DFT results

Formula	Space group	Case	Method	Cubic anharmonic force as a percentage of the harmonic force at classical thermal displacements	Γ_4ph as a percentage of Γ_total for heat-carrying phonons	Coherence contribution to lattice thermal conductivity in percent
CuAuF6	R-3	absolute temperature 300 K	r2SCAN	22	7	6
RbPbPS4	P212121	absolute temperature 300 K	r2SCAN+rVV10	18	16	37
Ba2EuTaO6	R-3	absolute temperature 300 K	r2SCAN	16	28	27